First-principles data

Formula	Space group	System	Theory	Result
Si3H4	P21	no spin	r²SCAN	ΔEf 0.0 eV atom⁻¹
BaGe2TeSe4	I4122	-	r2SCAN+rVV10	atomic volume 31 A^3/atom
Al1 Ge1 Se1	R3̄m, rhombohedral	-	r2SCAN+D4	modulus of elasticity in shear 22 GPa; tensile modulus 54 GPa
S1 Sn3 Zr5	P6₃/mcm, hexagonal	-	r²SCAN	atomic volume 21 A^3/atom
Be4 Co1 Cu1 O6	P3̄m1, trigonal	-	r2SCAN+U	bulk elastic modulus 216 GPa
Au3 P6 Si3 Sn2	I4̄3m, cubic	-	r²SCAN	ΔEf -0.2 eV atom⁻¹
Ba1 O6 Re2	Pbam, orthorhombic	-	r2SCAN, from the optical spectrum	intraband plasma energy ħω_p 3.30 eV
Cd1 Se4 Tl2 Zr1	I4̄2m, tetragonal	-	r2SCAN+rVV10	ΔEf -0.9 eV atom⁻¹
Ag1 Li2 Ta1 Te4	P2/m, monoclinic	-	r²SCAN	atomic volume 25 A^3/atom
(001) Al1 B4 Dy1 surface	Cmmm, orthorhombic	-	r²SCAN	E_vac − EF 3.2 eV
Bi2 Nb3 Te5	R3m, rhombohedral	-	r2SCAN+rVV10	largest eigenvalue of κ_lat (r2SCAN, phonon BTE, T = 300 K) 6.75 W/(m·K)
TlScTe2	R-3m	temperature: 300	r²SCAN	largest eigenvalue of κ_lat (r2SCAN, phonon BTE, T = 300 K) 1.19 W/(m·K); r2SCAN-BTE orientationally averaged lattice thermal conductivity at 300 K in the isotopically pure limit 1.09 W/(m·K); four-phonon contribution to the total scattering rate of heat-carrying phonons at 300 K (BTE, r2SCAN) 19.5 %; phonon mean free path at 50% cumulative lattice thermal conductivity at 300 K (BTE, r2SCAN) 7.8 nm; r2SCAN phonon thermal conductivity in the a direction at 300 K from Boltzmann transport theory 1.19 W/(m·K); lattice thermal cond. κ_latt ∥ b (T = 300 K, r2SCAN, Boltzmann eq.) 1.19 W/(m·K)